RPBE at r2SCAN's lattice run on silicon, Sb–C complex (Sb_Si–C_i), charge state +1, Cs symmetry finished: average distance between the defect C and its 2 neighbouring Si atoms in a supercell of 64 lattice sites sampled at a single k-point = 1.763 Å
r2SCAN run on quartz (silica) (P3221), C–Cu complex (C_O–Cu_i), C1-symmetric defect with net charge 0 finished: mean C–Si distance (defect C to 2 Si neighbours) = 1.759 Å, net integrated spin magnetization = 1 Bohr magnetons